First-principles data

orthorhombic AgAlO2 (100) surface, 5.3 Å film by r²SCAN => electron affinity 3.69 eV